## monoclinic ZrTaC2 in No. 12, point defect Va_Zr^0, 32-atom supercell
PBEsol results
mean outward shift of the defect site's first shell of neighbours: 0.053 Å
largest shift of a host atom: 0.090 Å

## tetragonal SrTa2Nb2O6 in No. 123, point defect Mo_Ta, 1 out of 6
PBEsol+DMFT results
largest lasting moment of a d shell in the paramagnet: 0.785 μB
largest instantaneous moment of a d shell: 1.780 μB

## tetragonal Cr2Rh3 in No. 139, (1 0 1) surface, film 7.8 angstroms in thickness
PBEsol results
remark: doubtful
surface energy: 2.98 J/m²

## monoclinic K2YSbTe4 in No. 10, point defect Bi_Te (next to 2 Sb and 1 Y), 1 out of 16
r2SCAN results
lattice constant a: 7.834 Å
lattice constant b: 4.483 Å
lattice constant c: 8.605 Å
mean distance from the doped site to its 3 nearest neighbours: 3.077 Å
change in volume per atom: 0.501 %

## Cr9Co2Ir in Immm
MACE-MPA-0 (machine-learned potential) results
bulk modulus: 168 GPa

## monoclinic pentacopper silicide in No. 8, point defect Ge_Si, 1 out of 6
SG4 results
density of states within about 0.4 eV of the Fermi level: 0.295 states/eV per atom

## rhombohedral Sc3Pt4In in No. 166, (10-10) surface, film 6.6 angstroms in thickness
HSE12s results
work function: 3.60 eV

## monoclinic HfZrTiS6 in No. 8, 2D sheet, number of layers: 1
HSE06+D3 results
ionization potential: 6.78 eV

## hexagonal MoCo6Al in No. 187, point defect Ni_Co (site 2 of 2), 1 out of 18
PET-OMat-S (machine-learned potential) results
substitution energy: -0.17 eV

## rhombohedral SrNiCu2 in No. 166, (10-10) surface, film 5.9 angstroms in thickness
HSE06 results
work function: 3.26 eV

## trigonal TiTa2Nb5C4 in No. 156, point defect Mn_Ti, 1 out of 4
PBEsol results
density of states within about 0.4 eV of the Fermi level: 0.533 states/eV per atom
spin polarisation near the Fermi level: 0.74 %
net spin moment of the cell: 1.153 μB
largest spin moment on one atom: 1.397 μB

## hexagonal WMo4N5 in No. 187, point defect C_N (site 3 of 3), 1 out of 20
PBEsol results
density of states within about 0.4 eV of the Fermi level: 0.531 states/eV per atom